DFT results

ordered Sc0.5In0.5N (R-3m), V_Sc (q = 0) defect, 28-atom cell
functional: r2SCAN
remark: doubtful: the moment doesn't fit the electron count, so bands are partly filled on this k-mesh
computed widest gap near the Fermi level: 2.478 eV
computed gap between filled and empty levels: 0.000 eV

ordered In0.5Al1.5O3 (R3)
functional: PBE0
computed widest gap near the Fermi level: 5.981 eV
computed gap between filled and empty levels: 5.981 eV

vacancy-ordered double perovskite Rb2SnBr6 (Fm-3m), Te_Br defect, 4.17% Te
functional: HSE03
remark: doubtful
computed widest gap near the Fermi level: 0.801 eV

Li16Nb2N8O (R-3), V_Li (q = 0) defect (next to 5 Li, 3 N and 1 O), 27-atom cell
functional: PBE
computed widest gap near the Fermi level: 3.403 eV
computed gap between filled and empty levels: 0.000 eV

YScAlN3 (P3m1), Zn_Al defect, 1 in 4
functional: HSE06
remark: doubtful: the moment doesn't fit the electron count, so bands are partly filled on this k-mesh
computed widest gap near the Fermi level: 1.433 eV
computed gap between filled and empty levels: 0.000 eV
net spin moment of the cell: 0.746 μB
largest spin moment on one atom: 0.079 μB

PbCd2Zn3Se6 (Cm), V_Cd (q = 0) defect (site 1 of 2), 36-atom cell
functional: HSE06
computed widest gap near the Fermi level: 1.298 eV
computed gap between filled and empty levels: 0.400 eV
net spin moment of the cell: 2 μB
largest spin moment on one atom: 0.192 μB

SiC (Imm2), under -3% of biaxial strain in the (110) plane
functional: PBEsol
computed widest gap near the Fermi level: 0.774 eV
computed gap between filled and empty levels: 0.774 eV
experiment: unstrained SiC (4H, P63mc): band gap = 3.25 eV (indirect)

PdS2, S_Pd (q = 0) defect in a sheet, 24-atom cell
functional: HSEsol
computed widest gap near the Fermi level: 1.789 eV
computed gap between filled and empty levels: 1.789 eV